formula; system; method; remark; N-H bond distance [Å]; N-Al bond distance [Å]; bond length between surface N and adsorbate Ta [Å]; H···A hydrogen-bond length (accepted from N) [Å]; H···acceptor distance of the hydrogen bond donated to N [Å]
NH2/H-terminated AlN(10-10) (one NH2 on each top-layer Al, one H on each top-layer N); "surface N atom (bonded to H and Al, and to Ta of the adsorbate; accepting an H bond from N, donating an H bond to N; level with the adsorbate-free surface's top heavy atom) beside the adsorbed product of the step N-H* + N-Ta(NH2)4* → (N)2Ta(NH2)3* + NH3 (earlier: TaCl5 binds at N-H and loses Cl as HCl, then NH3 replaces the grafted group's Cl with NH2, releasing HCl (four times)), adsorbate coverage of 1.08 per nm²"; r²SCAN+rVV10; "one NH2 had gained or lost an atom beforehand, which the equation doesn't show; the product may have lower forms"; 1.02; 1.83; 1.98; 2.34; 2.18